We ran DD-PBE0 on HSE06 geometries on La on Al's site next to interstitial O in alpha-Al2O3 (R-3c) (charge -1, spin 1/2, about C1 symmetry, nucleus: Al with 7 O at 1.84 to 2.12 Å, 1.85 Å from the atom with the most spin) (remark: this charge is never the stable one; the isotropic part lacks core polarization) and found that its isotropic ²⁷Al HFCC is -32.9 MHz and its ²⁷Al dipolar hyperfine coupling b (A<sub>∥</sub> = a<sub>iso</sub> + 2b) is 1.31 MHz.
We ran RPBE on a single Rh adatom at an A step (with a square microfacet) of Al(111) (remark: the same calculation in r2SCAN+rVV10 missed its lab check on metal adatoms; the adatom is metastable, as it's lower once it enters or rearranges the surface) and found that its step-foot adsorption energy, E<sub>ads</sub> = E(slab+atom) − E(slab) − E(atom) is -6.229 eV.
When an α-In2Se3-type monolayer of GaInSeTe2 (Te-Ga-Se-In-Te from the bottom) (the polar form is the one with its fourfold metal below, in the reversed form with its fourfold metal above, on the polar form's lattice) is calculated with DFT-r2SCAN (remark: not checked against measurements; the reversed form is unstable), the computed band gap is 1.06 eV.
We ran DFT-r2SCAN on NiAl (nickel monoaluminide) (Pm-3m, #221) (under uniaxial strain perpendicular to (110), in-plane lattice parameters fixed) (remark: past the first instability in r2SCAN) and found that its separation of the nickel–aluminum neighbours most extended by the load at 12% applied tensile strain is 2.679 Å, its separation of the nickel–aluminum neighbours most extended by the load at 15% applied tensile strain is 2.731 Å, its separation of the nickel–aluminum neighbours most extended by the load at 18% applied tensile strain is 2.782 Å, its separation of the nickel–aluminum neighbours most extended by the load at 21% applied tensile strain is 2.835 Å, its separation of the nickel–aluminum neighbours most extended by the load at 24% applied tensile strain is 2.887 Å and its separation of the nickel–aluminum neighbours most extended by the load at 27% applied tensile strain is 2.940 Å.
When the SiClOCH<sub>3</sub> adsorbate on the Si termination of HfSi(210) (axis convention b < c < a) is calculated with r2SCAN+rVV10//rev-vdW-DF2 (remark: the same calculation in rev-vdW-DF2 missed its lab check), the formation energy relative to CH<sub>4</sub>(g), H<sub>2</sub>O(g), SiH<sub>4</sub>(g), HCl(g) and H<sub>2</sub>(g) is -1.59 eV.
We ran LAK on r2SCAN geometries on an O atom (bonded to 3 Ga at 1.85 to 1.93 Å) in amorphous Ga-Zn mixed oxide with a molar Ga-to-Zn ratio of 5:1 (non-defective cell, melt-quench realization 7) (remark: such values missed their lab check; a learned potential made the glass) and found that its oxygen-17 quadrupolar coupling C_Q is 4.71 MHz.
When the gas-phase protolysis Cu(P(CH3)3)Cp + CH3OH → Cu(P(CH3)3)(CH3O) + CpH is calculated with ωB97M-V//ωB97X-D3(BJ), the ratio of the Eckart tunneling-corrected to the uncorrected rate constant for the highest TS at 100 °C is 1, the ratio of the Eckart tunneling-corrected to the uncorrected rate constant for the highest TS at 200 °C is 1, the ratio of the Eckart tunneling-corrected to the uncorrected rate constant for the highest TS at 300 °C is 1 and the ratio of the Eckart tunneling-corrected to the uncorrected rate constant for the highest TS at 400 °C is 1.
When a Ga atom (neighbours O at 1.81, 1.81, 1.91 and 2.00 Å; nearest metal In at 2.85 Å; 2.14 Å from the defect) at an O vacancy (charge +2; the missing O was bonded to 2 In and 1 Ga; nearest metals Ga at 2.1 Å, In at 2.4 Å, In at 2.4 Å, Zn at 2.9 Å and In at 3.5 Å) in a-InGaZnO (In:Ga:Zn = 10:1:1) is calculated with DFT-r2SCAN (remark: such values missed their lab check; a learned potential made the glass; the sign means little, as η is near 1), the C_Q(⁷¹Ga) is 39.2 MHz and the EFG asymmetry parameter η is 0.97.
We ran DFT (LDA) on ZrO<sub>2</sub> in the monoclinic P21/c phase, Al substituting on 6.25% of cation sites and H on 3.12% of anion sites (relaxed lattice parameters and positions (zero stress), one Zr<sub>30</sub>Al<sub>2</sub>O<sub>62</sub>H<sub>2</sub> SQS, no configurational averaging) (remark: not checked against measurements) and found that its smallest pseudocubic lattice constant is 5.088 Å, its median of the three pseudocubic lattice parameters is 5.140 Å and its largest of the three pseudocubic cell lengths is 5.230 Å.
When an O atom (bonded to 1 Ga and 2 Zn at 1.81 to 1.99 Å) in amorphous Ga-Zn oxide (Ga:Zn = 1:1) (defect-free, quenched sample 6) is calculated with r2SCAN with semicore states (remark: such values missed their lab check; a learned potential made the glass), the oxygen-17 quadrupolar coupling C_Q is 5.12 MHz.
When the reaction O-ZrI3* + NH3 → O-ZrI2(NH2)* + HI (co-reactant's ligand exchange; following O-H* + ZrI4 → O-ZrI3* + HI; the grafted Zr is bonded to one O and one OH of the surface) on α-cristobalite SiO2(101) with 4.9 single silanols per nm² (1.63 nm² cell) is calculated with transition-state theory on HSE06-D3(BJ)//r2SCAN+rVV10 (remark: r2SCAN+rVV10 missed its lab check on barriers; the products lie above the transition state), the log_10 r for barrier crossing from the gas phase (r in s⁻¹ per unoccupied site, p = 1 Torr, T = 300 °C) is -3.0, the log_10 r for barrier crossing from the gas phase (r in s⁻¹ per unoccupied site, p = 1 Torr, T = 400 °C) is -2.3, the base-10 log of the elementary-step rate constant, in s⁻¹, from the adsorbed initial state at 100 °C is -8.8, the base-10 log of the elementary-step rate constant, in s⁻¹, from the adsorbed initial state at 200 °C is -4.3, the base-10 log of the elementary-step rate constant, in s⁻¹, from the adsorbed initial state at 300 °C is -1.3 and the base-10 log of the elementary-step rate constant, in s⁻¹, from the adsorbed initial state at 400 °C is 0.8.
When one F atom on free-standing graphene with a four-atom hole (one C and its three neighbours) whose 6 rim atoms each carry one H (saddle-point configuration for penetration) is calculated with HSE06-D3(BJ) on r2SCAN+rVV10 geometries, the total magnetic moment is 1 Bohr magnetons.